Computed values

Calculations on Ti2Cr4Zn3C3 [C2/c, monoclinic] with r2SCAN yield a formation energy of -0.29 eV/atom.
Calculations on C11H12BrClN2O2 [P-1, triclinic] with r2SCAN+rVV10 yield a theoretical VBM–CBM gap of 3.07 eV.
Calculations on LiSrLa7Co2O16 [P1, triclinic] with r2SCAN+U yield a Weiss temperature of 1.5 K.
With r2SCAN, we obtain for Mg4Rh7P6 [Im-3m, cubic] an electric field gradient Vzz at Mg of 2.78 ×10²¹ V/m², a ηQ(Mg) of 0.00, a magnitude of CQ(Mg) of 13.4 MHz, a highest-frequency Mg NQR line of 4.02 MHz, an electric field gradient Vzz at P of -0.49 ×10²¹ V/m² and a ηQ(P) of 0.00.
Calculations on Ti3IrCu2 [Cmmm, orthorhombic] with r2SCAN yield a Ti 3d PDOS at EF (states/eV/Ti atom) of 1.06, an Ir 5d PDOS at EF (states/eV/Ir atom) of 0.26 and a Cu 3d PDOS at EF (states/eV/Cu atom) of 0.17.
Calculations on SrSbO2F [P2_1/m, monoclinic] with r2SCAN yield a formation energy of -2.62 eV/atom.
Calculations on EuCo2Al9 [P6/mmm, hexagonal] with r2SCAN yield an average Bader volume of Eu of 22.5 Å3, an average Bader volume of Co of 34.4 Å3 and an average Bader volume of Al of 12.7 Å3.
With r2SCAN, we obtain for NbRhIrZn [I-4m2, tetragonal] an average Bader volume of Nb of 12.1 Å3, an average Bader volume of Rh of 16.4 Å3, an average Bader volume of Ir of 19.3 Å3 and an average Bader volume of Zn of 11.0 Å3.
With r2SCAN+rVV10, we obtain for LiTlCl4 [P-42c, tetragonal] an electron effective mass for density of states calculations of 0.69 m0, a 300 K effective density of conduction-band states NC of 1.4e+19 cm⁻³, a ΔE to next CB of 0.24 eV, a mh of 3.0 m0, a m*_DOS,h of 6.4 m0 and an effective density of states in the valence band at 300 K of 4.1e+20 cm⁻³.
With r2SCAN+rVV10, we obtain for RbSrPuCl6 [P-31c] a distance to the convex hull of 77 meV per atom, a cohesive energy per atom of 4.15 eV/atom, a theoretical density of 3.37 g/cm³ and a formation energy per atom including spin-orbit coupling of -2.544 eV/atom.
With r2SCAN+rVV10 shifted to the HSE06 gap, we obtain for MnMoSe4 [P-6m2, hexagonal] a theoretical blueshift of the absorption onset from the bandgap of 0.79 eV, a direct absorption edge (α = 10 μm⁻¹) of 1.79 eV, a direct contribution to the absorption coefficient at 589 nm of 25 per μm and a photovoltaic efficiency limit of a 0.5 μm film from direct optical transitions of 11.6 %.
Calculations on CsK2PuI6 [R3, rhombohedral] with r2SCAN+rVV10 yield a distance to the convex hull of 60 meV per atom, a cohesive energy per atom of 3.08 eV/atom, a theoretical density of 4.07 g/cm³ and a formation energy per atom including spin-orbit coupling of -1.546 eV/atom.
Calculations on PtAsS [Pca21] with r2SCAN yield an unscreened free-carrier plasma energy ħω_p of 2.98 eV, a lowest principal unscreened plasma frequency of 2.37 eV, a lowest-energy plasmon of 20.64 eV, a percentage of solar radiation absorbed by an opaque slab of 54 %, a luminous transmittance T_lum for a 10 nm thin film of 34 % and a width of the hyperbolic frequency range of 0.00 eV.
With r2SCAN, we obtain for Li6CaCeO6 [P-31c, trigonal] a magnitude of CQ(O) of 0.944 MHz and a highest-frequency O NQR line of 0.271 MHz.
Calculations on Rb3SbAt [C2/m, monoclinic] with r2SCAN+rVV10 yield a Sb–Sb nearest-neighbor distance of 2.93 Å, a Rb–Rb nearest-neighbor distance of 3.49 Å, a Rb–Sb nearest-neighbor distance of 3.66 Å and a Rb–At nearest-neighbor distance of 3.70 Å.
With r2SCAN, we obtain for BaHg2TcF8 [P-1, triclinic] a me* (4° from [1−10]) of 17 m0 and an electron effective mass in a direction tilted 20 degrees from the c axis of 48 m0.
With r2SCAN shifted to the HSE06 gap, we obtain for KScSeS [R3m, rhombohedral] a refractive index in the long-wavelength limit of 2.31, a high-frequency dielectric constant ε∞ of 5.35, an index of refraction n for 589 nm light of 2.47, a long-wavelength birefringence of 0.163, a birefringence value (Δn) at λ = 589 nm of 0.235 and a direct absorption edge (α = 1 μm⁻¹) of 3.28 eV.
Calculations on Na3Zn2AuO6 [C2/m, monoclinic] with HSE06 yield a theoretical VBM–CBM gap of 3.24 eV.
Calculations on CoNi2Pd [P4/mmm, tetragonal] with r2SCAN yield a Co–Ni nearest-neighbor distance of 2.44 Å and a Pd–Pd nearest-neighbor distance of 2.59 Å.
With r2SCAN, we obtain for Sc6Ge5 [Ibam, orthorhombic] a ρλ along the worst axis of 44.0 ×10⁻¹⁶ Ω m².
Calculations on Na4NiPd3O8 [C2/m, monoclinic] with r2SCAN+U shifted to the HSE06 gap yield a refractive index in the long-wavelength limit of 2.48, a high-frequency dielectric constant ε∞ of 6.13, an index of refraction n for 589 nm light of 2.67, a long-wavelength birefringence of 0.532, a birefringence value (Δn) at λ = 589 nm of 0.871 and a direct absorption edge (α = 1 μm⁻¹) of 1.83 eV.
Calculations on Na3AsS3 [P2_13, cubic] with HSE06 yield a theoretical VBM–CBM gap of 3.43 eV.
With r2SCAN+rVV10, we obtain for CrSnTe3 [P2_1/m, monoclinic] an elastic stiffness constant C44 of 6.8 GPa, an elastic stiffness constant C55 of 10.7 GPa, an elastic stiffness constant C66 of 23.7 GPa, an elastic stiffness constant C15 of 1.4 GPa, an elastic stiffness constant C25 of 0.6 GPa and an elastic stiffness constant C35 of 1.0 GPa.
Calculations on TiZnAl [Imma] with r2SCAN yield a bulk modulus B0 of 119 GPa.
Calculations on C6H12Cl2CuN4O4 [P2_1/c, monoclinic] with r2SCAN+rVV10 yield a local magnetic moment on Cu of 0.71 Bohr magnetons.
With r2SCAN+U, we obtain for BaMn8O16 [P2/c] a cell volume per atom of 11.2 A^3/atom.
With r2SCAN+rVV10, we obtain for C4H16B2N2 [P-1, triclinic] a shear modulus G of 6.7 GPa, a modulus of elasticity in tension of 16.4 GPa, a ν of 0.22, a theoretical density of 1.04 g/cm³, an incompressibility K of 9.6 GPa and a universal anisotropy factor AU of 0.79.
Calculations on Rb2AgCdF6 [I4/mmm, tetragonal] with r2SCAN yield an electric field gradient Vzz at Rb of 0.96 ×10²¹ V/m², a ηQ(Rb) of 0.00, a magnitude of CQ(Rb) of 3.12 MHz, a highest-frequency Rb NQR line of 1.56 MHz, an electric field gradient Vzz at Ag of -19.2 ×10²¹ V/m² and a ηQ(Ag) of 0.00.
Calculations on Li2PbIrCl8 [P2/m, monoclinic] with r2SCAN yield a theoretical SOC-corrected band gap of 0.00 eV.
Calculations on Cs2In3Cl5 [C2/m] with r2SCAN+rVV10 yield a c-axis hole effective mass of 0.93 m0, a hole effective mass along the b axis of 4.8 m0 and a mh* (⊥ bc plane) of 5.0 m0.
With r2SCAN, we obtain for V4Au2CN [P-3m1] an average Bader charge of V of 1.34 e, an average Bader charge of Au of -0.88 e, an average Bader charge of C of -1.83 e and an average Bader charge of N of -1.77 e.
Calculations on NaTbSi2O6 [P-1, triclinic] with r2SCAN yield a shear modulus G of 45.8 GPa, a modulus of elasticity in tension of 115 GPa, a ν of 0.25, a theoretical density of 3.93 g/cm³, an incompressibility K of 76.1 GPa and a universal anisotropy factor AU of 0.81.